First-principles data

Within HSE06@PBE, a neutral O vacancy (site 1 of 2) in Mg2GeSiO6 (R3) (40-atom cell) is found to have a calculated width of the largest electronic gap close to EF of 4.614 eV and a calculated electronic gap between occupied and empty levels of 4.614 eV.
ordered Ga0.5Al0.5As (#156) was studied in DFT-PBE, where its calculated width of the largest electronic gap close to EF equals 0.698 eV and its calculated electronic gap between occupied and empty levels equals 0.698 eV.